Calculated properties

Within a mean-field microkinetic model on RPBE//rev-vdW-DF2 (worse than guessing on published processes), thermal Ir ALD on Ir(111) (Ir(hfac)(CO)2/purge/N2O/purge) (doses: 10 Pa for 2 s then 100 Pa for 10 s, with 5 s purges, hfac: hexafluoroacetylacetonate) (remark: this model missed its lab check; the model has no sink for the precursor's carbon, so any that stays limits growth; no growth of Ir; that may be false, as this functional puts deposition too far uphill) is found to have a net Ir growth per cycle (100 °C) of 0.00 atoms/nm², a net Ir growth per cycle (200 °C) of 0.00 atoms/nm² and a net Ir growth per cycle (300 °C) of -0.071 atoms/nm².

thermal ALD of IrAl on Al/Ir-terminated IrAl(110) from Ir(C2H4)2Cp, then AlH3(N(CH3)3) (doses: 10 Pa for 2 s then 100 Pa for 10 s, with 5 s purges) was studied in a mean-field microkinetic model on rev-vdW-DF2 (worse than guessing on published processes) (remark: this model missed its lab check; the model has no sink for the precursor's carbon, so any that stays limits growth; the cycles deposit an excess of the co-reactant's metal; the co-reactant alone keeps depositing its own metal), where its net Ir growth per cycle (100 °C) equals 0.00 atoms/nm².